Simulation summary

- dissociation of RuO₃ into RuO₂ and O in the gas phase: CCSD(T)//ωB97X-D3(BJ) (remark: not checked against measurements; some of this molecule's thresholds have a large triples correction) dissociation energy at 0 K 4.58 eV